| compound | space group | system | theory | ionization potential [eV] | lab value |
|---|---|---|---|---|---|
| monoclinic NiTeO4(011) surface | P21/c, no. 14 | - | r2SCAN+U | 7.57 | - |
| orthorhombic VAlO4(011) surface | Cmcm, no. 63 | - | DFT-r2SCAN | 8.19 | - |
| BiPaHfO6 | C2/m | (100) surface | DFT-r2SCAN | 6.55 | - |
| rhombohedral Sb2SeBr(0001) surface | R-3m, no. 166 | - | r2SCAN+D4 | 4.69 | - |
| rhombohedral C3O6Cl2(02-21) surface | R-3c, no. 167 | - | DFT-r2SCAN | 7.66 | - |
| rocksalt LiI(100) surface | - | - | DFT-r2SCAN | 6.34 | LiI (Fm-3m): ionisation energy 7.3 eV (photoemission threshold) |
| orthorhombic LiK2CsGe2Si2(001) surface | P212121, no. 19 | - | DFT-r2SCAN | 2.35 | - |
| rhombohedral NbNaN2(10-14) surface | R-3m, no. 166 | - | DFT-r2SCAN | 4.14 | - |